Computed values

GAM predicts that a $\mathrm{Si_{Ga}}$ center in C1 Ga1 V2 in P6$_3$/mmc (1 in every 8 substituted) has a density of states within about 0.4 eV of the Fermi level of 0.556 states/eV per atom.
r2SCAN predicts that a $\mathrm{Pt_{Fe}}$[0] center in Fe1 Pt1 Sc2 in Fm-3m (periodic cell with 32 atoms) has a spin polarisation near the Fermi level of -32.65 % and a largest spin moment on one atom of 1.671 μB.
HSE06 gives the (11-20) surface of Mo2 Ni1 Ru3 in P3m1 (thickness t = 8.1 Å) a work function of 4.2 eV.
r2SCAN predicts that vanadium incorporated on the titanium sublattice in Sn3 Sr1 Ti1 in P6$_3$/mmc (1 in every 6 substituted) has a density of states within about 0.4 eV of the Fermi level of 0.511 states/eV per atom.
r2SCAN gives a $\mathrm{P_{In}}$[0] center (site 3 of 4) in Al1 As3 In4 P2 in P1 (periodic cell with 30 atoms) a mean outward shift of the defect site's first shell of neighbours of -0.093 Å and a largest shift of a host atom of 0.200 Å.
r2SCAN predicts that a $\mathrm{Ag_{As}}$[0] center in Ag2 As1 S4 Zn1 in I-4 (periodic cell with 32 atoms) has a density of states within about 0.4 eV of the Fermi level of 0.228 states/eV per atom.
HISS gives the (101) surface of Nb1 Ru5 Ta2 Ti2 in P4/mmm (thickness t = 12.0 Å) a work function of 3.6 eV.
WC predicts that As1 Cu4 La1 P2 in P4/nmm has a density of states within about 0.4 eV of the Fermi level of 0.182 states/eV per atom.
LDA predicts that Ga1 Pu1 Zn1 in Imma has a density of states within about 0.4 eV of the Fermi level of 1.667 states/eV per atom, a spin polarisation near the Fermi level of 71.93 % and a largest spin moment on one atom of 4.899 μB.
HSE06 gives NbGaF6 in P312 a calculated widest gap near the Fermi level of 4.162 eV and a calculated gap between filled and empty levels of 4.162 eV.
r2SCAN predicts that a (110) film of Ti4AgZn (about 8 Å thick, with Cu for the outermost Ag) has a net magnetic moment of 0.4 μB per atom.
HSE06 predicts that the (100) surface of Ruddlesden-Popper Ba2ZrO4 in I4/mmm (8.3 Å film) has a mean distance to the nearest neighbour of 2.216 Å, a distance between the film's outermost nuclei of 6.612 Å and a shortest distance between two atoms of 1.982 Å.